Calculated properties

Calculations on Mg3NbPd4 in P4/mmm, no. 123 with DFT-r2SCAN yield a unscreened plasma energy of free electrons of 5.30 eV, a least unscreened plasma energy over polarisations of 5.10 eV, a lowest plasmon of 9.57 eV, a plasmonic quality −ε1/ε2 at 633 nm of 0.47, a sunlight absorbed by an opaque piece of 32 % and a daylight through a 10 nm film of 27 %.